Calculated properties

- Pd₄Mo₄VTi₃ (No. 107): r2SCAN+SOC mean atomic volume 15 Å^3/atom
- Zr4RuAlC2 (P-6m2): r²SCAN mean atomic volume 16 Å^3/atom